Calculated properties

According to r²SCAN+rVV10, ordered KNaSe1.5S1.5 (P1) has an E_f of -0.9 eV atom⁻¹.

According to r²SCAN, KSCN (Pbcm) has a theoretical density of 1.92 g/cm3, an energy above the convex hull of competing phases of 34 meV/atom and an E_coh of 4.58 eV atom⁻¹. Measurements on it find a density of 1.886 g/cm³ (orthorhombic).

According to r²SCAN+U, quadruple perovskite CaCu3Mn4O12 has an E_f of -1.7 eV atom⁻¹.

According to r²SCAN, titanium tin oxide (TiSnO4) (Cmm2) has an E_f of -2.6 eV atom⁻¹.

According to r²SCAN, intermetallic TiSn (P6/mmm) has an E_f of -0.3 eV atom⁻¹.

According to r²SCAN, sodium nickel phosphide (Na2NiP2) (Cmcm) (remark: without LO-TO splitting) has a highest-frequency Γ mode without LO–TO splitting of 497 cm^-1.

At the HSE06 level, orthorhombic Ca2Si (Pnma) shows a calculated smallest valence-to-conduction band separation at the same k-point of 0.67 eV. When it is measured, the band gap is 0.9 eV (298 K, from conductivity slope or optical absorption edge, not stated which).

According to r²SCAN, Pt3Al4 (P4/mmm) has a total magnetic moment per atom of 0.0 μ_B/atom.

According to r²SCAN+rVV10, PHF2 (P21/m) has a cell volume per atom of 14 Å^3/atom.

At the r²SCAN level, intermetallic Pd3In (Pm-3m) shows a solar absorptivity of a planar surface of 36 %, a localised surface plasmon Q factor (−ε1/ε2) for 532 nm light of 0.68, an optical reflectance for 532 nm light of 66 %, a light transmittance τv of a layer of thickness 10 nm under daylight illumination of 21 % and a ΔR between polarizations at 532 nm of 0 points.

According to r²SCAN+U+rVV10, CrOCl (Pmmn) has an E_f of -1.9 eV atom⁻¹. As measured, CrOCl (Pmmn) has a formation enthalpy of -566.47 kJ/mol (298 K).

According to evGW0 from r²SCAN, lithium cadmium bromide (Li2CdBr4) (I-42m) has a minimum vertical QP gap in eigenvalue-only self-consistent GW with fixed W (evGW0) of 6.28 eV.